r2SCAN+rVV10 on r2SCAN geometries run on single W atom inserted into an organosilicate glass network (SiCOH) with a 2:3 ratio of methyl groups to Si atoms, net charge +1, Fermi energy at midgap, cell average over ground-state sites (remark: not checked against measurements; the glass is a bond-switching model) finished: solution energy (against bulk W) = 5.48 eV, solution energy (against a free W atom) = -2.87 eV
r2SCAN run on amorphous InGaZnO_x (In/Ga/Zn molar ratio 3/2/1), O atom (neighbours Ga at 1.85 Å (which has 3 O), Ga at 1.92 Å (4 O), Zn at 2.48 Å (5 O), In at 2.49 Å (6 O); 2.53 Å from the defect) at an O vacancy with one H 3.4 Å away (charge 0; as H on metal; the missing O was bonded to 2 In and 2 Ga; the metals nearest to the vacant site are Ga at 1.9 Å, In at 2.0 Å, Zn at 2.2 Å, Ga at 2.9 Å and Zn at 3.7 Å) (remark: not checked against measurements; a learned potential made the glass; this form is never the stable one in HSE06) finished: isotropic ¹⁷O hyperfine coupling = -48.1 MHz, principal ¹⁷O hyperfine value (smallest in size) = -36.4 MHz, principal ¹⁷O hyperfine value (middle in size) = -36.7 MHz, principal ¹⁷O hyperfine value (largest in size) = -71.3 MHz
r2SCAN run on cubic Mo (space group Im-3m, No. 229), H-O interstitial pair, 108 atoms in the defect-free supercell (remark: not checked against measurements; only an order of magnitude, with no vibrational entropy) finished: log10 of the equilibrium pairing constant (the pairs' concentration over the product of the lone atoms', all per host atom, in dilute solution at 100 °C) = 2.9, log10 of the equilibrium pairing constant (the pairs' concentration over the product of the lone atoms', all per host atom, in dilute solution at 400 °C) = 1.9
optB88-vdW//rev-vdW-DF2 run on reaction Ru(C6H6)(chd)* → Ru(cyclo[CH2CHCHCHCHCH])(C6H6)* + H* on Al-terminated RuAl(100) precovered with 22.3 Ru per nm², 1.61 nm² cell, chd: 1,3-cyclohexadiene (remark: the same calculation in rev-vdW-DF2 missed its lab check on clean surfaces' barriers; the barrier may be far too high, as the path may not begin at the reactant's lowest pose; the saddle has no imaginary mode on a rigid slab; the program warned about an electronic state; the search may have missed a lower arrangement of the layer; DFT didn't follow the whole path) finished: energy of the transition state relative to the gas-phase reactant = -5.20 eV
r2SCAN ΔSCF run on rhombohedral LaAlO3 (space group R-3c), Hf on Al's site next to Mg on Al's site, charge 0, atom: Mg with 6 O at 1.95 to 2.01 Å, part of the defect (remark: such values missed their lab check, which had only other elements; the frozen core may make Mg's shifts 10 to 20% too large) finished: core-level Mg 2p binding-energy shift (relative to Mg on Al's site at charge -1) = 0.02 eV, initial-state part of the Mg 2p shift (relative to Mg on Al's site at charge -1) = 0.04 eV, final-state (screening) part of the Mg 2p shift (relative to Mg on Al's site at charge -1) = -0.02 eV
harmonic transition-state theory on RPBE//rev-vdW-DF2 run on Rh(CH2CHCH2)3* → Rh(CH2CHCH2)2(CH2CHCH)* + H* on Rh(111) precovered with 3.8 NH/nm², lateral cell area: 1.57 nm² (remark: may be too fast, as any rise to the separated fragments isn't counted; the reactant is unbound in this method, so this means little) finished: log10 of the forward rate constant in s⁻¹ (200 °C) = 9.6, log10 of the forward rate constant in s⁻¹ (300 °C) = 10.3, log10 of the forward rate constant in s⁻¹ (400 °C) = 10.9
r2SCAN+rVV10//rev-vdW-DF2 run on Al(CH3)F2 adsorbate on Pt(111) (remark: the same calculation in rev-vdW-DF2 missed its lab check on binding energies; a bond is so stretched that an adsorbate may be little more than its pieces) finished: harmonic free energy of adsorption at 10 Pa (200 °C) = -0.89 eV, harmonic free energy of adsorption at 10 Pa (300 °C) = -0.63 eV, harmonic free energy of adsorption at 10 Pa (400 °C) = -0.38 eV
HSE06 run on SiO2 on a 4H-SiC(1-100) substrate, C atom (bonded to 1 H at 1.10 Å and 3 Si at 1.86 to 1.87 Å; bonded to the added H; 1.1 Å into the 4H-SiC from the interface) at interstitial H (charge 0; spin moment 1 μB; 0.1 Å into the 4H-SiC from the interface) in a stack (remark: one small model of the interface) finished: intrinsic-atomic-orbital (IAO) charge of C (ground state) = -1.00 e
r2SCAN+rVV10//rev-vdW-DF2 run on elementary step Al(CH3CH(CH2)CH3)2* + ZrI4* → Al(CH3CH(CH2)CH3)2I* + ZrI3* over the Al-terminated D023 ZrAl3(110) slab (remark: this method puts whole depositions too far uphill) finished: reaction energy (each species adsorbed separately) = 0.45 eV
PBE0-D3(BJ)/SMD//B3LYP-D4 with no outer waters run on the aqueous conversion of [Bi(CH3N5)(OH)2(H2O)3]⁺ (distorted octahedral, singlet, ligand bound by 1 ring N, protonated at ring N) to [Bi(CH3N5)(OH)2(H2O)2]⁺ (square pyramidal, singlet, ligand bound by 1 ring N, protonated at ring N), balanced by liquid water; ligand, in any protonation state: 5-aminotetrazolate (remark: not checked against measurements) finished: standard Gibbs energy change at 25 °C = -13.2 kJ/mol
optB86b-vdW on r2SCAN geometries run on tetragonal TaTiN2 (space group I41/amd, No. 141), Mg_i, alloy with ordered site occupancies (remark: not checked against measurements; a lower, disordered structure isn't counted; it pushes an atom of Ti off its site) finished: solution energy (against bulk Mg) = 7.79 eV
HSE06 run on beta-Ga2O3 (space group C2/m, No. 12), Mg_Ga-Be_Ga, charge -1, spin 1/2, on the Ga site with 4 O at a mean 1.84 Å and the Ga site with 6 O at a mean 2.00 Å, about C1 symmetry, nucleus: Ga with 4 O at 1.83 to 1.86 Å, 3.36 Å from the atom with the most spin (remark: the isotropic part lacks core polarization) finished: principal ⁶⁹Ga hyperfine value (smallest in size) = -9.08 MHz, principal ⁶⁹Ga hyperfine value (middle in size) = -10.4 MHz, principal ⁶⁹Ga hyperfine value (largest in size) = -10.5 MHz
LAK on r2SCAN geometries run on amorphous Ga-Zn oxide (Ga:Zn = 2:1), Ga atom (neighbours O at 1.83, 1.84, 1.85 and 1.88 Å; nearest metal Zn at 3.09 Å; 2.07 Å from the defect) at an O vacancy (charge +2; the missing O was bonded to 3 Ga; nearest metals Ga at 2.1 Å, Ga at 2.1 Å, Ga at 2.6 Å, Ga at 2.8 Å and Zn at 2.9 Å) (remark: such values missed their lab check; a learned potential made the glass) finished: quadrupole coupling C_Q of ⁷¹Ga = 16.4 MHz, field-gradient asymmetry η = 0.53
transition-state theory on r2SCAN+rVV10 run on hydrogen-terminated silicon (110) with one Si-H bond per top-layer atom, etch step (*Si)(*SiH)2Si(CH3) + HF(g) → (*Si)(*SiH)SiF(CH3) + *SiH2 (HF breaking the Si-Si chain bond), 1.25 nm² slab model (remark: this method missed its lab check on barriers) finished: log10 of the rate of crossing the barrier in s⁻¹ (from the gas at 1 Torr, per free site, 25 °C) = -27.4, log10 of the rate of crossing the barrier in s⁻¹ (from the gas at 1 Torr, per free site, 250 °C) = -14.6, log10 of the rate of crossing the barrier in s⁻¹ (from the gas at 1 Torr, per free site, 600 °C) = -7.7, log10 of the rate constant of crossing the barrier in s⁻¹ (from the adsorbed state, 25 °C) = -21.0, log10 of the rate constant of crossing the barrier in s⁻¹ (from the adsorbed state, 250 °C) = -7.2
LAK on r2SCAN geometries run on amorphous In-Ga-Zn oxide (In:Ga:Zn = 1:4:1), O atom (bonded to 2 In and 2 Ga; 3.71 Å from the defect) at interstitial H (charge -1; as H on metal; nearest metals In at 1.8 Å, In at 3.0 Å, Ga at 3.1 Å, Ga at 3.2 Å and Ga at 3.2 Å) (remark: such values missed their lab check; a learned potential made the glass; usually not the lowest form at this charge; includes a lasting rearrangement of the glass) finished: quadrupole coupling C_Q of ¹⁷O = 3.00 MHz
LAK on r2SCAN geometries run on amorphous In-Ga mixed oxide with a molar In-to-Ga ratio of 1:1, In atom (bonded to 6 O; 3.61 Å from the defect) at interstitial H (charge -1; as H on metal; nearest metals Ga at 1.8 Å, In at 1.9 Å, In at 3.0 Å, In at 3.6 Å and In at 3.7 Å) (remark: such values missed their lab check, which had only other elements; a learned potential made the glass; usually not the lowest form at this charge; includes a lasting rearrangement of the glass) finished: quadrupole coupling C_Q of ¹¹⁵In = 238 MHz
HSE06 on r2SCAN geometries run on amorphous In2O3, In atom (neighbours O at 2.06, 2.14, 2.26, 2.27, 2.32 and 2.40 Å; nearest metal In at 3.19 Å; 5.8 Å from the defect) at an O vacancy holding one H (charge 0; as H on metal; the missing O was bonded to 4 In; nearest metals In at 2.4 Å, In at 2.5 Å, In at 2.5 Å, In at 2.5 Å and In at 2.6 Å) (remark: a learned potential made the glass; it may ionize in a larger cell; this form is never the stable one in HSE06) finished: net s spin on the atom (in its PAW sphere) = 0.003 electrons, net p spin on the atom (in its PAW sphere) = 0.001 electrons, net d spin on the atom (in its PAW sphere) = 0.000 electrons
HSE06 run on orthorhombic HfO2 (space group Pca21, No. 29), La_Hf-F_O, charge -1, spin 1/2, on the O site with 3 Hf at a mean 2.10 Å, about C1 symmetry, nucleus: Hf with 7 O at 2.05 to 2.25 Å, 3.14 Å from the atom with the most spin (remark: hardly checked against measurements for such a metal; this charge is never the stable one; the electron may be partly the host's own; the orbital term is left out, and may be large; the isotropic part lacks core polarization) finished: principal ¹⁷⁷Hf hyperfine value (smallest in size) = -5.60 MHz, principal ¹⁷⁷Hf hyperfine value (middle in size) = -10.2 MHz, principal ¹⁷⁷Hf hyperfine value (largest in size) = 17.6 MHz
HSE06 run on Cl on O's site in amorphous In-Zn oxide (In:Zn = 1:3), at an O site originally bonded to Zn at 1.98 Å, Zn at 2.03 Å, Zn at 2.04 Å, In at 2.06 Å (remark: a learned potential made the glass; not checked against measurements; one site in one model) finished: Fermi level, counted upwards from the conduction band minimum, at which the ion takes two electrons and parts into a neutral O vacancy and a distant ion (charge +1) = 0.53 eV
TASK on r2SCAN+rVV10 geometries run on S-doped 2H-MoSe2 (P63/mmc, 6.25% of Se sites substituted, 2.0×10²¹ cm⁻³), layered bulk crystal, periodic neutral dopants, pristine r2SCAN+rVV10 cell, no SOC (remark: not checked against measurements) finished: shift on doping of the lowest level into which the conduction band edge splits = -0.066 eV, spectral weight of the lowest level into which the conduction band edge splits = 12 %, shift on doping of the second-lowest level into which the conduction band edge splits = 0.024 eV, spectral weight of the second-lowest level into which the conduction band edge splits = 80 %
r2SCAN run on Mg and Si co-doped wurtzite Al0.67Sc0.33N (2.08% and 2.08% of cation sites, respectively), zero external stress, single Al30Sc16SiMgN48 SQS cell, concerted ferroelectric switching via layered hexagonal geometry (remark: not checked against measurements) finished: switching barrier = 93.0 meV per formula unit, energy of the reversed state relative to the start, with the dopants left in place = 6.0 meV per formula unit, spontaneous polarization (half the charge switched along c) = 111.8 μC/cm²
LAK on r2SCAN geometries run on amorphous In-Zn oxide (In:Zn = 1:5), Zn atom (bonded to 4 O; to 5 O without the defect; 3.91 Å from the defect) at an O vacancy (charge +2; the missing O was bonded to 4 Zn; nearest metals Zn at 2.0 Å, Zn at 2.1 Å, Zn at 2.3 Å, Zn at 2.5 Å and Zn at 3.3 Å) (remark: such values missed their lab check; a learned potential made the glass; includes a lasting rearrangement of the glass) finished: quadrupole coupling C_Q of ⁶⁷Zn = 21.8 MHz
optB88-vdW//rev-vdW-DF2 run on cleavage of SiCl4* into SiCl3* + Cl* on a CoSi2(111) slab terminated by Si and pre-covered by 0.7 iPr-dad per nm², 1.49 nm² cell, iPr-dad: 1,4-diisopropyl-1,4-diazabutadiene (remark: the same calculation in rev-vdW-DF2 missed its lab check on clean surfaces' barriers) finished: activation barrier from the adsorbed reactant = 0.93 eV, energy of the transition state relative to the gas-phase reactant = 0.25 eV
G0W0@ωB97X-D3(BJ)//ωB97X-D3(BJ) run on gaseous WF4(NH2), name: amidotetrafluorotungsten (remark: not checked against measurements) finished: binding energy of occupied level 13 (counted from the highest, with levels of like energy grouped) = 27.9 eV, binding energy of occupied level 14 (counted from the highest, with levels of like energy grouped) = 35.7 eV, binding energy of occupied level 15 (counted from the highest, with levels of like energy grouped) = 36.5 eV, binding energy of occupied level 16 (counted from the highest, with levels of like energy grouped) = 37.3 eV